Calculated properties

Crystal  Space group  System  Functional  Remark  Result
amorphous In-Ga oxide (In:Ga = 1:1)  -  O atom (bonded to 1 In and 2 Ga; 3.82 Å from the defect) at an O vacancy (charge +2; the missing O was bonded to 1 In and 2 Ga; nearest metals Ga at 1.8 Å, In at 1.9 Å, Ga at 2.9 Å, Ga at 3.2 Å and In at 3.7 Å)  HSE06 on r2SCAN geometries  such values missed their lab check; a learned potential made the glass  NQCC C_Q for ¹⁷O 5.35 MHz
hydroxylated wurtzite ZnO(10-10), with 3.0 terminal OH, 3.0 bridging OH and 3.0 H2O per nm²  -  etch step *Zn + *OH + HF(g) + HF(g) → *Zn-F + HF(g) + H2O(g) (HF turning OH into H2O, with a second HF as the proton's relay), computational cell spanning 1.34 nm² in the surface plane  RPBE//r2SCAN+rVV10  not checked against measurements; a barrierless path may exist; a higher saddle may lie on the way; the saddle covers only a later part of the step; the saddle covers only part of the step  reverse barrier from the adsorbed products 0.36 eV
the reaction Co(Me-amd)2(g) + 3/2 chd(g) → Co(s) + 13/2 C2H4(g) + 4 HCN(g)  -  Me-amd: N,N'-dimethylacetamidinate, chd: 1,3-cyclohexadiene  ωB97M-V with measured sublimation enthalpies  this method missed its lab check  Δ_rH(298 K) 6.17 eV
α-cristobalite SiO2(101) surface with 4.9 single silanol groups per nm²  -  those unreacted O-H bonds that were held in place (4 per cell) around the step O-HfI3* + H2O → O-HfI2(OH)* + HI (earlier: HfI4 binds at O-H and loses I as HI), cell covering 1.6 square nanometres  finite-field PBEsol  not checked against measurements; each bond is taken as a local mode  total IR absorption intensity of these bonds' stretches in the step's initial state (E-field along the surface normal) 180 km/mol
Nb2N  P-31m  Sn on N's site, the lowest of the inequivalent sites, rich limits set by the pure elements or spontaneous vacancies, ignoring other compounds  optB86b-vdW on r2SCAN geometries  not checked against measurements  Sn impurity formation energy in the Nb-rich limit, referenced to bulk Sn 6.00 eV; Sn impurity formation energy in the N-rich limit, referenced to bulk Sn 9.15 eV
the aqueous cleavage of the Si-Ge bond of Si(GeH3)(OH)2-GeH3 (a cluster model of SiGe) by OH⁻  -  no further explicit waters, etchant at 1 mol/L, associative path  ωB97M-V/SMD//B3LYP-D4  this method missed its lab check; with so few waters the barrier may be far off; ωB97M-V's barriers for Ge and SiGe are far above those from measured etch rates  gas-phase electronic energy component of the Gibbs free energy of activation at 25 °C 21.1 kJ mol⁻¹; contribution of implicit solvation to the free energy of activation at 25 °C 28.8 kJ mol⁻¹; zero-point energy contribution to the Gibbs free energy of activation at 25 °C -0.5 kJ mol⁻¹; thermal enthalpy term ΔH‡_therm of the Gibbs energy of activation at 25 °C -3.5 kJ mol⁻¹; entropy term (-TΔS) of the free energy barrier at 25 °C 8.7 kJ mol⁻¹
clean Mo(110)  -  loss peak (mostly the O-C stretch of CH3 bonded to O) in the infrared difference spectrum (after less before, reacting groups only, field normal to the surface, 20 cm-1 line width) of the step OMe* → H2C=O* + H* (earlier: OMe is adsorbed alone), cell covering 1.1 square nanometres  r2SCAN+rVV10  not checked against measurements; the product may have lower forms  loss of infrared intensity per cell, expressed as that of a single line of equal height 48 km/mol
h-BN  No. 194  antisite N on the B sublattice, at the measured lattice, charge -1, spin 1/2, about Cs symmetry, nucleus: N with 1 N at 1.42 Å and 2 B at 1.43 to 1.47 Å, 1.42 Å from the atom with the most spin, mean of 2 alike  DD-PBE0 on HSE06 geometries  a lower, rearranged state exists  ¹⁴N Fermi contact hyperfine constant -4.81 MHz; ¹⁴N anisotropic hyperfine constant b (A∥ = a + 2b) 1.13 MHz; C_Q(¹⁴N) 3.69 MHz; Voronoi spin population of the atom 0.016 electrons
O vacancy decorated with NH near the interface of amorphous Al2O3 on amorphous InGaZnO4  -  0.2 Å from interface 1 on the amorphous InGaZnO4 side  HSE  one site in one model; the passivant doesn't stay bonded at the defect; this method missed its lab check  isotropic hyperfine coupling constant A_iso of the 14N nucleus with the most spin density, charge state +5 46.0 MHz
surface reaction SiH4* + Br* ⟶ SiH3* + HBr* over Si-terminated Mo3Si(110) with 7.4 nm⁻² of preadsorbed Br  -  1.35 nm² of surface per periodic cell  harmonic transition-state theory on r2SCAN+rVV10//rev-vdW-DF2  the same calculation in rev-vdW-DF2 missed its lab check on clean surfaces' barriers; the layer rearranges into a higher form than its reference, and a lower one may exist; an adsorbed state may be short-lived; the barrier may be too high, as the path starts above the reactants' lowest state; only an estimate, as no saddle converged  300 °C reverse rate constant per site at unit coverages, log10(k/s⁻¹) -14.5
monoanion [Ta(C6H5O)(OH)5]⁻ in water solution  -  octahedral, singlet, ligand bound by 1 phenolic O; ligand, in any protonation state: phenolate  ωB97M-V/SMD//B3LYP-D4 with no outer waters  -  energy of the highest occupied molecular orbital -8.318 eV; LUMO eigenvalue (state may have diffuse character) 0.855 eV; implicit solvation energy -280.5 kJ mol⁻¹; dipole moment about the center of mass 7.73 D
clean monoclinic ZrO2(-111) surface  -  N atom (bonded to 2 C and Si, and to Zr of the surface; one of 2 alike) of intact adsorbed SiH(NMe2)3, surface coverage 0.75 nm⁻²  PBEsol ΔSCF on r2SCAN+rVV10 geometries  not checked against measurements  chemical shift ΔE_b of the N 1s core level relative to N with 2 C and one Si as bonded neighbours in an isolated HSi(NMe2)3 molecule -0.80 eV
bare Pd(111)  -  C atom (bonded to O and 2 C, and to Pd of the surface; C-O 1.34 Å, C-C 1.43 to 1.49 Å, C-surface Pd 2.23 Å) of intact adsorbed acetylacetone (enol), coverage 0.95 per nm²  r2SCAN ΔSCF on r2SCAN+rVV10 geometries  not checked against measurements  core-level C 1s binding-energy shift (relative to C bonded to O and 2 C in gaseous Hacac, 1.31, 1.38 and 1.49 Å from its heavy neighbours, after adding the adsorbate-free surface's work function) -1.77 eV; initial-state part of the C 1s shift (relative to C bonded to O and 2 C in gaseous Hacac, 1.31, 1.38 and 1.49 Å from its heavy neighbours, after adding the adsorbate-free surface's work function) 1.46 eV; final-state (screening) part of the C 1s shift (relative to C bonded to O and 2 C in gaseous Hacac, 1.31, 1.38 and 1.49 Å from its heavy neighbours, after adding the adsorbate-free surface's work function) -3.23 eV
alpha-Al2O3  -  substitutional Si impurity at the Al site adjacent to a substitutional Zn impurity at the Al site, charge state +1, C1 symmetry  RPBE at r2SCAN's lattice  -  mean Si–O distance (defect Si to 3 O neighbours) 1.760 angstrom
atomic N overlayer on the mixed Si–Ti-terminated (0001) facet of Ti5Si3  -  nitrogen coverage 4.2 nm⁻²  BEEF-vdW on rescaled rev-vdW-DF2 geometries  the same calculation in rev-vdW-DF2 missed its lab check on pure metals; metastable, as a structure with one of the layer's atoms under the surface lies lower  layer adsorption energy per N atom, referenced to NH3(g) minus 3/2 H2(g), exothermic negative -0.72 eV
clean Rh(111)  -  ordered monolayer of the alcohol C10H5F17O (R-OH → RO* + ½ H2, R = 1H,1H,2H,2H-perfluorodecyl), 3.22 × 10¹⁴ molecules/cm², 2 per cell  rev-vdW-DF2  this kind of calculation missed its lab check  height of the monolayer's topmost atom above that of the uncoated surface, excluding hydrogen atoms 12.9 angstrom
monoclinic Ga2O3  -  substitutional Be impurity at the Ga site adjacent to a substitutional F impurity at the O site, charge +1, at a 4-fold site of Ga and a 3-fold site of O, C1 symmetry, local vibrational mode: the only one, mainly a stretch of O-Be  r²SCAN  its lab check passed, but had no case like this; a nearby empty level may soften the modes too much; may lie within the host's longitudinal optical band  Δω_harm (¹⁶O → ¹⁸O at an O site 1.58 Å from the defect Be) -9.4 cm-1
thermal ALD of W on W(110) using WCl5 and Si2H6  -  doses: 10 Pa for 2 s then 100 Pa for 10 s, with 5 s purges  a mean-field microkinetic model on rev-vdW-DF2 (worse than guessing on published processes)  this model missed its lab check; some by-products' volatility is assumed; no growth of W, with solid WSi2 favoured; that may be false, as this functional puts deposition too far uphill  net W GPC at 100 °C 0.040 atoms/nm²
tetragonal perovskite BaO3Ti  -  substitutional Ce impurity at the Ti site  DD-RSH-CAM  the perfect host is probably unstable at 0 K; this charge state isn't settled  minimum Ce–O interatomic distance in charge state +1 2.15 angstrom; displacement of Ce from the lattice site in charge state +1 0.10 angstrom; minimum Ce–O interatomic distance in charge state 0 2.15 angstrom; displacement of Ce from the lattice site in charge state 0 0.10 angstrom
intermediate in the aqueous cleavage of the Si-C bond of Si(OH)3-C6H5 (a cluster model of a low-k film, as made or after a plasma) by acid hydrolysis with H3O⁺  -  3 further explicit waters, etchant at 1 mol/L, direct path with no adduct; at this point: with the bond whole  B3LYP-D4/C-PCM  -  Si(central)–C(leaving) bond length 2.148 angstrom
amorphous ternary oxide containing indium and gallium in a mole ratio of 1 to 2  -  O atom (neighbours Ga at 1.82 Å (which has 4 O), Ga at 1.83 Å (4 O), In at 2.32 Å (5 O); 3.37 Å from the defect) at an O vacancy holding one H (charge +1; as H on metal; the missing O was bonded to 1 In and 2 Ga; nearest metals Ga at 1.9 Å, In at 2.2 Å, Ga at 2.3 Å, Ga at 3.1 Å and Ga at 3.7 Å)  r²SCAN  such values missed their lab check; a learned potential made the glass  NQCC C_Q for ¹⁷O 4.89 MHz; quadrupole asymmetry parameter η 0.39
amorphous Ga-Zn oxide (Ga:Zn = 5:1)  -  H atom (of a hydroxyl; nearest O at 0.989 and 1.80 Å; its O has Ga at 1.92 Å (which has 5 O), Ga at 1.95 Å (4 O)) at interstitial H (charge +1; as a hydroxyl; nearest metals Ga at 2.4 Å, Ga at 2.4 Å, Ga at 2.4 Å, Ga at 2.5 Å and Ga at 2.9 Å)  r²SCAN  such values missed their lab check, which had only other elements; a learned potential made the glass  electric quadrupole coupling constant C_Q of the ²H nucleus 0.217 MHz; quadrupole asymmetry parameter η 0.11
amorphous ternary oxide containing indium and gallium in a mole ratio of 1 to 5  -  Ga atom (bonded to 3 O and 1 H; to 4 O without the defect; 1.71 Å from the defect) at an O vacancy holding two H (charge +2; as one H on metal and a hydroxyl; the missing O was bonded to 3 Ga; nearest metals Ga at 1.9 Å, Ga at 1.9 Å, Ga at 3.1 Å, Ga at 3.8 Å and Ga at 3.9 Å)  r²SCAN  such values missed their lab check; a learned potential made the glass  ⁷¹Ga quadrupolar coupling constant C_Q -21.0 MHz; quadrupole asymmetry parameter η 0.62
amorphous In-Ga-Zn-O (In:Ga:Zn = 1:4:1)  -  Ga atom (bonded to 5 O; 3.58 Å from the defect) at interstitial H (charge +1; as a hydroxyl; nearest metals Zn at 2.4 Å, Ga at 2.6 Å, In at 2.7 Å, Ga at 2.9 Å and Ga at 3.3 Å)  HSE06 on r2SCAN geometries  such values missed their lab check; a learned potential made the glass; the sign means little, as η is near 1  ⁷¹Ga quadrupolar coupling constant C_Q -19.2 MHz
interstitial Si near the interface of HfO2/SiO2 on Si(001)  -  1.7 Å into the amorphous SiO2 from interface 2, the first interface of SiO2 with HfO2, bonded to 2 O at charge +2, bonded to 3 O + 1 Si at charge 0  r²SCAN  one site in one model; one charge is only metastable; includes a wider rearrangement of the stack; the defect moves or rebonds away from this site; not converged with the cell's size; the same calculation in HSE06 missed its lab check  E_t − E_v (+1/0), Si 1.25 eV
cleavage of (CH3)2NNH2* into CH3N(CH2)NH2* and H* on the (0001) face of ruthenium predosed with 1.9 chd per square nanometre  -  1.59 nm² cell, chd: 1,3-cyclohexadiene  harmonic transition-state theory on r2SCAN+rVV10//rev-vdW-DF2  the same calculation in rev-vdW-DF2 missed its lab check on clean surfaces' barriers; any barrier to entering the layer is left out; may be too fast, as any rise to the separated fragments isn't counted  log10 of the reactive sticking coefficient at 300 °C, neglecting site blocking by the layer 0.0
clean Pt(111)  -  Cl atom (in Cl2Ti; bonded to Ti; one of 2 alike) of the adsorbed product of the step TiCl3* → TiCl2* + Cl* (earlier: TiCl4 dissociates at its bond to Cl), surface coverage 0.94 nm⁻²  PBEsol ΔSCF on r2SCAN+rVV10 geometries  not checked against measurements; the program warned about the relaxation's electronic state; the product may have lower forms  ΔBE(Cl 2p3/2) vs. Cl bonded to Ti in TiCl4(g) (adsorbate-free surface work function Φ added) -2.24 eV
amorphous Mo45Si30O25  -  melt-quenched  r2SCAN on PBEsol geometries  its elements have begun to separate, so it may depend on the cell's size; a learned potential made the glass  approximate fraction of the projected DOS at the Fermi energy on Mo atoms 93 %; approximate fraction of the projected DOS at the Fermi energy on Si atoms 4 %; approximate fraction of the projected DOS at the Fermi energy on O atoms 3 %
SrZrO3 perovskite with 1 Zr on Sr sites and 1 strontium vacancy per 8 f.u.  -  lowest-energy arrangement found, fully relaxed cell, space group Pmm2, pseudocubic a ≤ b ≤ c  GGA-PBEsol  not checked against measurements; includes local shifts around the defects  mean Zr polar displacement along the a axis 0.000 angstrom; average b-axis polar displacement of zirconium atoms 0.000 angstrom; average polar shift of Zr in the c direction 0.099 angstrom
antiparallel ZnCl2 bilayer (CdI2 structure type) for the AbC AcB-to-AbC BaC sliding transition  -  stacking written from the bottom layer up, anion sites capitalized  optB86b-vdW  not checked against measurements  energy per unit length of a shear soliton (FK model) 0.385 eV/nm; formation energy of a tensile domain wall within the FK model 0.687 eV/nm; tensile DW width (FK model) 5.61 nm
zinc-blende SiGe  F-43m  Cd on Si's site, an ordered alloy, charge 0, spin 1, about C3v symmetry, nucleus: Si with 4 Ge at 2.36 to 2.41 Å, 2.36 Å from the atom with the most spin, mean of 3 alike  DD-PBE0 on HSE06 geometries  the ground state is unsure; probably depends on the cell's size  Voronoi spin population of the atom 0.013 electrons
rhombohedral perovskite AlLaO3  -  substitutional Cu impurity at the Al site, charge -2, atom: Al with 6 O at 1.80 to 1.93 Å, 3.9 Å from the defect  PBEsol ΔSCF on r2SCAN geometries  such values missed their lab check, which had only other elements  Al 2p core-level shift relative to the perfect crystal -0.47 eV